Simulation summary

Q: What does r²SCAN give for a Cr atom occupying a W lattice site (Cr_W) in triclinic WTi2VC4 in P-1, #2 (1 in 4)?
A: The electronic density of states near the Fermi level (within about 0.4 eV) is 0.355 states/eV per atom, the degree of spin polarisation around EF is -4.72 %, the net spin magnetic moment per cell is 1.698 μ_B and the highest spin moment of any atom is 1.963 μ_B.

Q: What does GGA-PBEsol give for a neutral In antisite on the Nb site (In_Nb) in cubic NbMn4In in F-43m, #216 (24-atom cell)?
A: The electronic density of states near the Fermi level (within about 0.4 eV) is 1.207 states/eV per atom, the degree of spin polarisation around EF is 32.44 %, the net spin magnetic moment per cell is 13.22 μ_B and the highest spin moment of any atom is 0.905 μ_B.